Formula & Symmetry & System & Method & Remark & E_form [eV] \\
\hline
Nb5Ta2 & I4/mmm, No. 139 & point defect Vac_Nb⁰ (site 1 of 3), niobium-rich, 35 atoms/cell & PET-OMAD-S (machine-learned potential) & - & 2.67 \\
CaPdSeO6 & P312 & neutral H interstitial, 27-atom cell, from the pure elements & HSE & - & -0.39 \\
Ge2Bi3SbTe8 & P1, No. 1 & point defect Te_Bi⁰ (site 1 of 3), 28-atom cell, chemical potentials of the pure elements & vdW-DF-cx & doubtful: it includes the strain energy of another functional's geometry & 1.25 \\
MnY2Si2 & C2/m, No. 12 & point defect Vac_Si⁰ (next to 3 Mn, 1 Si and 5 Y), 30-atom cell, chemical potentials of the pure elements & GGA-PBEsol & - & 3.67 \\
TiAg3F7 & R3m, No. 160 & point defect Ar_i⁰, 33-atom cell, chemical potentials of the pure elements & HSE & doubtful: it includes the strain energy of another functional's geometry & 1.83 \\
AgCu4Al3 & Pmma & neutral Al-on-Ag antisite, 32-atom cell, from the pure elements & DFT-LDA & doubtful: it includes the strain energy of another functional's geometry & -0.20 \\
CdMg2TeO6 & R3, No. 146 & point defect Vac_Te⁰, 40-atom cell, chemical potentials of the pure elements & PBEsol+D3(BJ) & doubtful: it includes the strain energy of another functional's geometry & 13.93 \\
InGa4P3As2 & I-4m2 & neutral P interstitial, 30-atom cell, from the pure elements & SOGGA11 & doubtful: it includes the strain energy of another functional's geometry & 2.79 \\
AlNaCs2F6 & Fm-3m, No. 225 & point defect Na_Al⁰, 40-atom cell, chemical potentials of the pure elements & DFT-LDA & doubtful: it includes the strain energy of another functional's geometry & 10.98 \\
AlTaMg2B8 & P6/mmm, No. 191 & point defect Vac_Al⁰, 48-atom cell, chemical potentials of the pure elements & MACE-MPA-0 (machine-learned potential) & - & 1.51 \\
Po2Bi2Se & R-3m & neutral Po-on-Se antisite, 35-atom cell, from the pure elements & r2SCAN+D3(BJ) & - & 0.80 \\
Al2Zn4Ag3 & C2/m, No. 12 & point defect Vac_Ag⁰ (next to 2 Ag, 3 Al and 7 Zn), 36-atom cell, chemical potentials of the pure elements & r²SCAN & - & 0.49 \\
SrPbHf2O6 & Imm2 & neutral O vacancy (site 1 of 3), 30-atom cell, from the pure elements & r2SCAN-L & doubtful: it includes the strain energy of another functional's geometry & 6.25 \\
Mg4In2N & I41/amd & neutral N vacancy, 28-atom cell, from the pure elements & WC & doubtful: it includes the strain energy of another functional's geometry & 2.63 \\
Al2Ga3InN6 & C222, No. 21 & point defect Ga_i⁰, 24-atom cell, chemical potentials of the pure elements & DFT-LDA & doubtful: it includes the strain energy of another functional's geometry & 7.33 \\
Fe2CuAgO4 & P-6m2, No. 187 & point defect Vac_O⁰ (3-fold site), 32-atom cell, chemical potentials of the pure elements & r²SCAN & - & 3.67 \\
PtNiAgO4 & Imma, No. 74 & point defect Vac_Ni⁰, 28-atom cell, chemical potentials of the pure elements & BEEF-vdW & doubtful: it includes the strain energy of another functional's geometry & 3.26 \\
AlIn3Sc3N7 & R3m, No. 160 & point defect Sc_In⁰ (site 2 of 3), 42-atom cell, chemical potentials of the pure elements & HSE & doubtful: it includes the strain energy of another functional's geometry & -4.82 \\
Ir2Lu2O7 & Fd-3m, No. 227 & point defect Vac_O⁰ (next to 2 Ir), 44-atom cell, chemical potentials of the pure elements & r²SCAN & - & 3.60 \\
In4Ag3Ba & P4/mmm, No. 123 & point defect Vac_Ag⁰ (8-fold site), 32-atom cell, chemical potentials of the pure elements & MACE-MPA-0 (machine-learned potential) & - & 0.50 \\
Mg4Sc5Au & P4/mmm & neutral Au vacancy, 40-atom cell, from the pure elements & r2SCAN+SOC & - & 2.73 \\
Sn2Ag2Mg2Sr & R-3m, No. 166 & point defect Sn_i⁰, 28-atom cell, chemical potentials of the pure elements & HSE & doubtful: it includes the strain energy of another functional's geometry & 1.73 \\
Fe6ZrGe6 & P6/mmm, No. 191 & point defect Vac_Ge⁰ (site 2 of 3), 39-atom cell, chemical potentials of the pure elements & GGA-PBEsol & not the ground state & 2.02 \\
Al3PdRh2Hf3 & P31m, No. 157 & point defect Rh_Al⁰, 27-atom cell, chemical potentials of the pure elements & PET-OMat-S (machine-learned potential) & - & 0.21 \\
V2PtTe6 & - & point defect Pt_V⁰ in a sheet, 27-atom cell, chemical potentials of the pure elements & r²SCAN & - & 0.09 \\
ScSrPO & Pmc2_1, No. 26 & point defect Vac_Sr⁰, 32-atom cell, chemical potentials of the pure elements & r²SCAN & - & 6.12 \\
Ir2MnHf & Pmmm, No. 47 & point defect Hf_Ir⁰ (site 2 of 2), 32-atom cell, chemical potentials of the pure elements & GAM & doubtful: it includes the strain energy of another functional's geometry & 2.46 \\
Al5In3PAs7 & Pm, No. 6 & point defect Vac_As⁰ (site 2 of 7), 32-atom cell, chemical potentials of the pure elements & DFT-LDA & doubtful: it includes the strain energy of another functional's geometry & 3.35 \\
ZnMoZrHf & F-43m, No. 216 & point defect Vac_Hf⁰, 32-atom cell, chemical potentials of the pure elements & GGA-PBEsol & - & 3.50 \\
Ag8P & I4/mmm, No. 139 & point defect Vac_Ag⁰ (next to 11 Ag and 1 P), silver-rich, 27 atoms/cell & DFT-LDA & doubtful: it includes the strain energy of another functional's geometry & 1.34 \\
SrMgCu2 & P63/mmc & neutral C interstitial, 32-atom cell, from the pure elements & r²SCAN & - & 1.57 \\
WMoSe2Te2 & Pmm2 & neutral Se-on-Te antisite (next to 3 W), 24-atom cell, from the pure elements & SevenNet-0 (machine-learned potential) & doubtful: it includes the strain energy of another functional's geometry & -0.77 \\